Simulation summary

Bi2 Li3 Y1 (#164), Va(Y)⁰, 36-atom cell, from the pure elements / DFT (PBE) / defect formation enthalpy ΔH_f: 3.44 eV